hybrid DFT (HSE06) predicts that Ge6Si5C3 (space group Cm) (remark: doubtful) has a calculated lowest direct band-gap energy E_dir of 0.244 eV.
DFT (PBEsol) predicts that Ba4AgAuO6 (barium silver gold oxide) (space group Cmcm, #63) (at p = 20 GPa) has a calculated lowest direct band-gap energy E_dir of 1.691 eV.
DFT (r2SCAN) gives ordered Hg0.5Cd0.5Se0.5Te0.5 (space group P-4m2, #115) (keeping the HgZnSeTe lattice) a calculated lowest direct band-gap energy E_dir of 0.318 eV.
DFT (PBEsol) predicts that ordered Ge0.3Si0.7 (space group Cm, #8) (keeping the Sn3Si7 lattice) has a calculated lowest direct band-gap energy E_dir of 0.856 eV.
When Ca2SnO4 (Pbam) is measured, the band gap is 5.05 eV. hybrid DFT (HSE06) gives Ca2SnO4 (space group Pnma) a calculated lowest direct band-gap energy E_dir of 4.090 eV.
hybrid DFT (HSE06) gives Al3In4P2As5 (space group R3m, #160) a calculated lowest direct band-gap energy E_dir of 1.252 eV.
DFT (PBEsol) gives LiSn2Cl5 (lithium tin chloride) (space group P1, #1) ((001) biaxial strain, ε = +2%) a calculated lowest direct band-gap energy E_dir of 2.481 eV.
HISS predicts that C28H16S2 (space group P21/c, #14) (at p = 6 GPa) has a calculated lowest direct band-gap energy E_dir of 2.753 eV.